{"formula": "near-interface C_O with added H in a-SiO₂/a-InGaZnO₄ (model 2)", "case": "d_int = 1.7 Å (in a-SiO₂, from interface #1)", "xc": "r²SCAN", "remark": "one site in one model; not checked against measurements", "energy gain on capture of a free H atom (positive if bound) without change of the charge state +1 [eV]": 4.03, "energy gain on capture of a free H atom (positive if bound) without change of the charge state 0 [eV]": 4.61, "energy released on binding a free H atom, with the Fermi level at mid-gap of amorphous InGaZnO₄ [eV]": 3.85, "binding energy Eb referenced to an isolated H atom, positive for a bound state, for the Fermi level at the conduction band minimum of amorphous InGaZnO₄ [eV]": 4.03}